| Crystal | Space group | Functional | Result |
|---|---|---|---|
| orthorhombic Hg2 Pb1 S5 Zn2 | #44 | MACE-MPA-0 (machine-learned potential) | lowest optical phonon at the zone centre (negative if imaginary) 19.78 cm⁻¹ |
| monoclinic Hf1 S4 V1 | #11 | HSE06 hybrid DFT | largest spin moment on one atom 1.220 μB |